Task: estimate the DFT (r2SCAN) result for monoclinic Ba₄Zn₂As₂BiSb (Pm, monoclinic).
Answer: volume per atom 35.8 Å3/atom

Task: estimate the vdW-DF-cx result for monoclinic BiAs₃S₆ (P2₁/m, monoclinic).
Answer: theoretical widest gap in the density of states around E_F 0.827 eV and theoretical HOMO-LUMO gap 0.827 eV

Q: What does r2SCAN+SOC give for the (100) surface of ZrAu2 (I4/mmm) (3.5 Å film)?
A: The DOS near E_F (about ±0.2 eV) is 0.828 states/eV per atom.

Q: What does vdW-DF-cx give for ZnCdSe2 (Pmn21)?
A: The volume per atom is 25.5 Å3/atom.